We ran GGA-PBEsol on Ta migration along the hcp Ru (20-21)[1-210] symmetric tilt GB (remark: the same calculation in r2SCAN missed its lab check) and found that its energy difference between substitutional Ta and the most stable state of Ta there is 0.00 eV and its relative energy of the substitutional Ta–vacancy pair on Ru sites, referenced to the most stable Ta state there is 1.38 eV.
When Ta diffusion within the Σ5 symmetric tilt grain boundary with (210) boundary plane and [001] tilt axis in fcc Ir is calculated with r²SCAN (remark: this method missed its lab check), the energy difference between substitutional Ta and the most stable state of Ta there is 0.00 eV, the relative energy of the substitutional Ta–vacancy pair on Ir sites, referenced to the most stable Ta state there is 1.16 eV and the energy of the Ta interstitial/interstitialcy relative to the lowest-energy Ta configuration there is 1.70 eV.